{"formula": "HgVF6", "sg": "R-3", "xc": "r²SCAN", "calculated density [g/cc]": 5.530, "avg. NN distance r_NN [Å]": 1.906, "a [Å]": 5.119, "c [Å]": 14.51, "mean distance between the vanadium site and the 6 closest atoms [Å]": 1.848}
{"formula": "MgTaPt2", "sg": "Fm-3m", "xc": "PBEsol", "calculated density [g/cc]": 15.35, "avg. NN distance r_NN [Å]": 2.755, "a [Å]": 6.363, "mean distance between the platinum site and the 8 closest atoms [Å]": 2.755}
{"formula": "orthorhombic KAlTe2", "sg": "Immm", "xc": "r²SCAN", "calculated density [g/cc]": 3.346, "avg. NN distance r_NN [Å]": 2.856, "a [Å]": 6.483, "lattice constant b [Å]": 7.856, "c [Å]": 12.52, "minimum pair distance r_min around Al sites [Å]": 2.602}
{"formula": "Ti3Mo", "sg": "Cmcm", "xc": "r²SCAN", "calculated density [g/cc]": 6.041, "avg. NN distance r_NN [Å]": 2.695, "a [Å]": 6.630, "lattice constant b [Å]": 9.053, "c [Å]": 4.388, "minimum pair distance r_min around Mo sites [Å]": 2.657}
{"formula": "orthorhombic MnNi5", "sg": "Cmmm", "xc": "PBEsol", "calculated density [g/cc]": 9.052, "avg. NN distance r_NN [Å]": 2.452, "a [Å]": 3.483, "lattice constant b [Å]": 10.48, "c [Å]": 3.502, "mean distance between the manganese site and the 12 closest atoms [Å]": 2.474}
{"formula": "tetragonal Cs2ZrClBr5", "sg": "I4mm", "xc": "r²SCAN", "calculated density [g/cc]": 4.042, "avg. NN distance r_NN [Å]": 2.872, "a [Å]": 7.724, "c [Å]": 10.91, "mean distance between the zirconium site and the 6 closest atoms [Å]": 2.612}
{"formula": "orthorhombic HfSb", "sg": "Cmcm", "xc": "r²SCAN", "calculated density [g/cc]": 10.90, "avg. NN distance r_NN [Å]": 2.869, "a [Å]": 3.786, "lattice constant b [Å]": 10.39, "c [Å]": 13.95, "minimum pair distance r_min around Hf sites [Å]": 2.814}
{"formula": "AuAlBrI3", "sg": "P1", "xc": "rVV10", "calculated density [g/cc]": 5.150, "avg. NN distance r_NN [Å]": 2.529, "a [Å]": 5.987, "lattice constant b [Å]": 6.344, "c [Å]": 7.158, "mean distance between the aluminum site and the 4 closest atoms [Å]": 2.536}
{"formula": "monoclinic Au2Ga2S3Te", "sg": "C2", "xc": "PBEsol", "calculated density [g/cc]": 6.901, "a [Å]": 12.10, "lattice constant b [Å]": 5.734, "c [Å]": 5.920, "∠(a, c) of the conventional cell [degrees]": 117.4, "mean distance between the gold site and the 4 closest atoms [Å]": 2.624}
{"formula": "Ti5Au", "sg": "C2/m", "xc": "r²SCAN", "calculated density [g/cc]": 7.182, "avg. NN distance r_NN [Å]": 2.793, "a [Å]": 9.686, "lattice constant b [Å]": 3.605, "c [Å]": 6.094, "∠(a, c) of the conventional cell [degrees]": 108.5}
{"formula": "Ti4VIn3", "sg": "I4/mmm", "xc": "r²SCAN", "calculated density [g/cc]": 6.812, "avg. NN distance r_NN [Å]": 2.809, "a [Å]": 4.580, "c [Å]": 13.64, "average In-site bond length (first coordination sphere) [Å]": 3.019}
{"formula": "trigonal KGeBiI6", "sg": "P312", "xc": "HSE06", "calculated density [g/cc]": 4.322, "avg. NN distance r_NN [Å]": 3.088, "a [Å]": 7.817, "c [Å]": 7.856, "mean distance between the potassium site and the 6 closest atoms [Å]": 3.594}